ferroelectric orthorhombic HfO₂, defect pair of a substitutional magnesium impurity at the hafnium site and a vacant oxygen site, charge -1, spin 1/2, on the O site with 3 Hf at a mean 2.10 Å, about C1 symmetry, nucleus: Hf with 6 O at 2.01 to 2.23 Å, 3.56 Å from the atom with the most spin
functional: PBEsol on HSE06 geometries
remark: the electron may be partly the host's own
net spin on the atom (in its Voronoi cell): 0.195 electrons

α-cristobalite SiO₂(101) surface with 4.9 single silanol groups per nm², C atom (in C8H17FeN2; bonded to 2 N and C) of the adsorbed product of the step O-H* + Fe(iPr-amd)2 → O-Fe(iPr-amd)* + HiPr-amd (iPr-amd = N,N'-diisopropylacetamidinato), coverage 0.61 per nm²
functional: r²SCAN on r²SCAN+rVV10 geometries
remark: the product may have lower forms
Bader charge of C (ground state): 1.18 e

SiH₃N(C(CH₃)(NCH(CH₃)₂))(CH(CH₃)₂)* decomposition to SiH₃* and iPr-amd* on CoSi₂(110) with Co/Si termination, iPr-amd: N,N'-diisopropylacetamidinate
functional: r²SCAN+rVV10//rev-vdW-DF2
remark: the same calculation in rev-vdW-DF2 missed its lab check; a lower, chelated state may have been missed; the path may rise further; it probably has a faster way to split; only an estimate, as no saddle converged
activation barrier from the adsorbed reactant: 0.01 eV

B₂H₆ on Si(111) terminated by one Cl atom per surface Si atom, coverage 0.87 per nm², intact
functional: rev-vdW-DF2//r²SCAN+rVV10
remark: not checked against measurements
adsorption energy (negative if bound): -0.18 eV

bare β-Si3N4(0001), C atom (in C8H19N2Si; bonded to N and 3 C; one of 2 alike) of reacted SiH2(NHtBu)2 (split into C8H19N2Si (on N and Si), H (on Si) and 2 × H (on N)), coverage 0.67 per nm²
functional: r²SCAN on r²SCAN+rVV10 geometries
remark: the surface is metastable, as it has a lower form; other products may be lower
Bader charge of C (ground state): 0.45 e
Bader charge of C (with the core hole, counting its charge): -0.68 e
adsorbate's gain of Bader electrons with the core hole (which overstates the charge transfer): 0.17
range of the initial-state C 1s shifts over the like atoms (highest less lowest): 0.22 eV

MgO, defect pair of a substitutional lithium impurity at the magnesium site and a substitutional nitrogen impurity at the oxygen site, charge -1, spin 1/2, about C4v symmetry, nucleus: Mg with 5 O at 2.08 to 2.15 Å and 1 N at 2.10 Å, 2.1 Å from the atom with the most spin, mean of 4 alike
functional: HSE06
remark: the isotropic part lacks core polarization
isotropic ²⁵Mg hyperfine coupling a: 3.70 MHz
axial ²⁵Mg hyperfine coupling b (A∥ = a + 2b): -0.20 MHz

dissociation of adsorbed cyclo[CH(O)CHCHCHCHCH] into cyclo[CCHCHCH(O)CHCH]* and H* on Ir(100)
functional: rev-vdW-DF2
C-H distance in the transition state (breaking bond): 1.51 Å
magnitude of the transition state's imaginary frequency (rigid slab): 830 cm-1
net Bader charge on the adsorbate in the transition state: -0.66 e
zero-point correction to the forward barrier: -0.12 eV

dissociation of adsorbed Si₂H₆ into adsorbed SiH₃SiH₂ and H on CO-precovered Ni/Si-terminated NiSi(111) (8.6 CO/nm²), 1.16 nm² cell
functional: harmonic transition-state theory on optB88-vdW//rev-vdW-DF2
remark: the same calculation in rev-vdW-DF2 missed its lab check on clean surfaces' barriers; the surface itself rearranges; the layer rearranges into a higher form than its reference, and a lower one may exist
log10 of the forward rate constant in s⁻¹ (200 °C): -1.6
log10 of the forward rate constant in s⁻¹ (300 °C): 0.7
log10 of the forward rate constant in s⁻¹ (400 °C): 2.4
log10 of the backward rate constant in s⁻¹ (300 °C, per site at unit coverages): 3.6
log10 of the reaction probability per collision from the gas (300 °C, if the layer doesn't block it): -10.9